We ran r2SCANh on Mg2BeCd3Te6 (P3m1, No. 156) ((0001) plane strained biaxially by -1.5%, remaining dimensions unchanged) and found that its calculated VBM–CBM gap is 2.18 eV.
We ran GGA-PBEsol on Nb2MoRu (P4/mmm, No. 123) and found that its calculated VBM–CBM gap is 0.00 eV.